Compound	Symmetry	Case	Functional	Result
Sc3InO	Pm-3m, #221	(100) slab, Sc2O termination above ScIn and, on the other side, ScIn termination above Sc2O	r2SCAN	mean surface energy 1.24 J/m²; mean tensile surface stress averaged over directions 2.2 N/m
Mg2Si2AsP3	C2, #5	(100) slab, half a layer of AsP termination above MgSi	r2SCAN	mean surface energy 1.10 J/m²; filled surface states above valence top 0.81 eV; empty surface states below conduction bottom 0.38 eV; mean tensile surface stress averaged over directions 1.2 N/m
Nb2FeB2	P4/mbm, #127	(110) slab, Nb termination above 2 Fe and, on the other side, B termination above Nb2B2	r2SCAN	mean surface energy 3.35 J/m²; mean tensile surface stress averaged over directions 3.1 N/m
Ca5Ge3O11	P-1, #2	(001) slab, half a layer of Ca termination above O and, on the other side, 2 O termination above Ca, half a layer of Ca and Ge	r2SCAN	mean surface energy 1.10 J/m²; filled surface states above valence top 0.50 eV; mean tensile surface stress averaged over directions 0.4 N/m
Mg2ScTaO6	R3	(11-20) surface, ending in O over 2 O and, on the other side, ending in O over O and O	r2SCAN	mean surface energy 1.63 J/m²; filled surface states above valence top 0.58 eV; mean tensile surface stress averaged over directions 1.0 N/m
C15b YMgNi4	-	(111) slab, Ni termination above Y and, on the other side, Mg termination above 3 Ni	r2SCAN	mean surface energy 1.90 J/m²; mean tensile surface stress averaged over directions 2.3 N/m
TbPdIn	P-62m, #189	(11-20) slab, 2 Tb termination above In and, on the other side, Tb termination above 3 Pd	r2SCAN	mean surface energy 1.33 J/m²; mean tensile surface stress averaged over directions 0.5 N/m
Ba3Nb16O23	Cmmm	(110) surface, ending in O over Ba and NbO and, on the other side, ending in O over NbO	r2SCAN	mean surface energy 1.32 J/m²; mean tensile surface stress averaged over directions 0.9 N/m
La3IrAl3Si2	P-62m	(11-20) surface, ending in 2 Al over IrSi2 and, on the other side, ending in Al over 2 La	r2SCAN	mean surface energy 1.08 J/m²; mean tensile surface stress averaged over directions 0.9 N/m
La4AsSe3	I4/mmm, #139	(001) slab, La2Se2 termination above La2AsSe and, on the other side, La2AsSe termination above La2Se2	r2SCAN+rVV10	mean surface energy 0.75 J/m²; mean tensile surface stress averaged over directions 1.1 N/m
Ru7IrO16	Immm, #71	(001) slab, Ru2O4 termination above Ru2O4 and Ru2O4 and, on the other side, RuIrO4 termination above Ru2O4	r2SCAN	mean surface energy 2.19 J/m²; mean tensile surface stress averaged over directions -0.8 N/m
BaS3	P21212	(111) surface, ending in S over BaS and, on the other side, ending in S over Ba	r2SCAN+rVV10	mean surface energy 0.41 J/m²; mean tensile surface stress averaged over directions 0.2 N/m
Ca4Al2Si2O11	C2	(31-1) surface, ending in half a plane of O over 2 O and, on the other side, ending in half a plane of O over CaO2	r2SCAN	mean surface energy 1.18 J/m²; mean tensile surface stress averaged over directions 1.9 N/m
Sr2Rh4GaSb3	P-4m2	(100) surface, ending in SrRh2Sb2 over SrRh2GaSb and, on the other side, ending in SrRh2GaSb over SrRh2Sb2	r2SCAN	mean surface energy 0.96 J/m²; mean tensile surface stress averaged over directions 1.7 N/m
C45H27EuO6	P1, #1	(001) slab, H (out of HC) termination above half a layer of H, C (out of HC), C, H and H and, on the other side, H termination above H, H (out of HC), C, C, half a layer of H, C (out of HC) and C	r2SCAN+rVV10	mean surface energy 0.082 J/m²; mean tensile surface stress averaged over directions 0.0 N/m
Tb4FeGa12	Im-3m, #229	(100) slab, Tb4Ga2 termination above Ga and, on the other side, Ga termination above FeGa8	r2SCAN	mean surface energy 1.33 J/m²; mean tensile surface stress averaged over directions 1.0 N/m
Y2Rh2CuSi3	Amm2, #38	(100) slab, YRhSi2 termination above YRhCuSi and, on the other side, YRhCuSi termination above YRhSi2	r2SCAN	mean surface energy 1.99 J/m²; mean tensile surface stress averaged over directions 1.2 N/m
Ba4Cu3Ge20	Pm-3n	(111) surface, ending in Ge over 3 Ge and, on the other side, ending in Ge over Ba and 3 Ge	r2SCAN	mean surface energy 0.75 J/m²; mean tensile surface stress averaged over directions 0.2 N/m
MgNi4O8	R-3m	(10-11) surface, ending in O over O and MgNi2 and, on the other side, ending in 2 O over 2 Ni	r2SCAN+U	mean surface energy 1.56 J/m²; empty surface states below conduction bottom 0.59 eV; mean tensile surface stress averaged over directions 1.0 N/m
CuAlTeS	Cc	(11-1) surface, ending in S over Al and, on the other side, ending in Cu over S and Cu	r2SCAN	mean surface energy 0.51 J/m²; mean tensile surface stress averaged over directions -0.8 N/m
cubic SrMn7O12	-	(110) slab, 2 O termination above O and, on the other side, 2 O termination above Mn4O2	r2SCAN	mean surface energy 1.18 J/m²; mean tensile surface stress averaged over directions 3.0 N/m
CaCr2Al20	Fd-3m, #227	(100) slab, 4 Al termination above Al and, on the other side, 2 Al termination above CaAl4	r2SCAN	mean surface energy 1.08 J/m²; mean tensile surface stress averaged over directions 2.4 N/m
DyAu3Al7	R-3c, #167	(10-11) slab, Al termination above AuAl	r2SCAN	mean surface energy 1.35 J/m²; mean tensile surface stress averaged over directions 0.4 N/m
LaScSi	I4/mmm, #139	(103) slab, Sc termination above Si and, on the other side, Si termination above La	r2SCAN	mean surface energy 1.25 J/m²; mean tensile surface stress averaged over directions 0.8 N/m
Pd5ZnP	P4/mmm	(001) surface, ending in 2 Pd over P and, on the other side, ending in PdZn over 2 Pd	r2SCAN	mean surface energy 1.43 J/m²; mean tensile surface stress averaged over directions 1.7 N/m
Cu3Se2	P-42_1m, #113	(110) slab, Cu2Se2 termination above Cu and, on the other side, Cu termination above Se	r2SCAN	mean surface energy 0.50 J/m²; mean tensile surface stress averaged over directions 0.8 N/m
LaNiCuAl	R3m, #160	(10-14) slab, Cu termination above LaAl and, on the other side, Ni termination above LaAl	r2SCAN	mean surface energy 1.14 J/m²; mean tensile surface stress averaged over directions 0.8 N/m
Ga2GeO4	Ama2, #40	(120) slab, half a layer of O termination above O and Ga	r2SCAN	mean surface energy 0.94 J/m²; filled surface states above valence top 0.84 eV; empty surface states below conduction bottom 0.46 eV; mean tensile surface stress averaged over directions -1.0 N/m
Mg2Rh3Zn	Cmmm	(001) surface, ending in Mg2Zn over 3 Rh and, on the other side, ending in 3 Rh over Mg2Zn	r2SCAN	mean surface energy 1.94 J/m²; mean tensile surface stress averaged over directions 0.9 N/m
Ca2Ni12P7	P-6, #174	(0001) slab, CaNi6P3 termination above CaNi6P4 and, on the other side, CaNi6P4 termination above CaNi6P3	r2SCAN	mean surface energy 1.39 J/m²; mean tensile surface stress averaged over directions 1.3 N/m
C4H16Ga2MnN4S4	C2/c, #15	(001) slab, half a layer of S termination above 2 H	r2SCAN+rVV10	mean surface energy 0.52 J/m²; filled surface states above valence top 0.11 eV; mean tensile surface stress averaged over directions 0.0 N/m
Y8CuAl3	P6_3mc, #186	(0001) slab, Y termination above 3 Y and, on the other side, Y termination above Cu	r2SCAN	mean surface energy 1.20 J/m²; mean tensile surface stress averaged over directions 1.0 N/m